First-principles data

transition-state theory on RPBE predicts that a single Pt atom adsorbed on Ru(0001) with a monolayer of H in the fcc hollow sites (remark: the same calculation in r2SCAN+rVV10 missed its lab check on barriers; the adatom is metastable, as it's lower once it enters or rearranges the surface; the prefactor is assumed, and may be tenfold off; only a scale, as the barrier is under 3 kT) has a rate constant k_hop(25 °C) per path, easiest direction of 4.4e+12 s⁻¹, a rate constant k_hop(100 °C) per path, easiest direction of 5.9e+12 s⁻¹, a rate constant k_hop(250 °C) per path, easiest direction of 8.9e+12 s⁻¹ and a rate constant k_hop(400 °C) per path, easiest direction of 1.2e+13 s⁻¹.

transition-state theory on r²SCAN+rVV10 gives a lone Sb ad-atom on Cu(111) (remark: this method missed its lab check on barriers; only a scale, as the barrier is under 3 kT) a rate constant k_hop(25 °C) per path, easiest direction of 3.9e+11 s⁻¹, a rate constant k_hop(100 °C) per path, easiest direction of 5.2e+11 s⁻¹, a rate constant k_hop(250 °C) per path, easiest direction of 7.1e+11 s⁻¹ and a rate constant k_hop(400 °C) per path, easiest direction of 8.4e+11 s⁻¹.

transition-state theory on PBEsol predicts that one Cu atom adsorbed on two Ir monolayers grown pseudomorphically on Rh(111) (remark: not checked against measurements; the added element's arrangement is assumed) has a rate constant k_hop(25 °C) per path, easiest direction of 5.6e+09 s⁻¹, a rate constant k_hop(100 °C) per path, easiest direction of 1.8e+10 s⁻¹ and a rate constant k_hop(250 °C) per path, easiest direction of 7.2e+10 s⁻¹.

transition-state theory on PBEsol with r²SCAN+rVV10's prefactor gives a single H adatom on Mo(110) (remark: the same calculation in r2SCAN+rVV10 missed its lab check on barriers) a rate constant k_hop(25 °C) per path, easiest direction of 1.8e+11 s⁻¹ and a rate constant k_hop(100 °C) per path, easiest direction of 4.3e+11 s⁻¹.

transition-state theory on r²SCAN+rVV10 gives a single Co adatom on the Ta_0.75Sn_0.25 top layer of Ta(110) (remark: not checked against measurements; functionals disagree on its spin; the added element's arrangement is assumed) a rate constant k_hop(25 °C) per path, easiest direction of 0.00011 s⁻¹, a rate constant k_hop(100 °C) per path, easiest direction of 0.22 s⁻¹, a rate constant k_hop(250 °C) per path, easiest direction of 1300 s⁻¹ and a rate constant k_hop(400 °C) per path, easiest direction of 160000 s⁻¹.

transition-state theory on RPBE with r²SCAN+rVV10's prefactor predicts that an W adatom on W(100) (remark: the same calculation in r2SCAN+rVV10 missed its lab check on barriers; probably depends on the cell's size) has a rate constant k_hop(25 °C) per path, easiest direction of 5.2e-21 s⁻¹, a rate constant k_hop(100 °C) per path, easiest direction of 1.9e-14 s⁻¹, a rate constant k_hop(250 °C) per path, easiest direction of 6e-07 s⁻¹ and a rate constant k_hop(400 °C) per path, easiest direction of 0.0086 s⁻¹.

transition-state theory on RPBE predicts that a single Cu adatom on the Co_0.75Pt_0.25 top layer of Co(0001) (remark: not checked against measurements; the added element's arrangement is assumed; only a scale, as the barrier is under 3 kT) has a rate constant k_hop(400 °C) per path, easiest direction of 1.3e+11 s⁻¹.

transition-state theory on RPBE with r²SCAN+rVV10's prefactor gives a single Cu adatom on Ir(111) with both in-plane lattice constants reduced by 3% (remark: not checked against measurements) a rate constant k_hop(25 °C) per path, easiest direction of 1.7e+10 s⁻¹ and a rate constant k_hop(100 °C) per path, easiest direction of 4.6e+10 s⁻¹.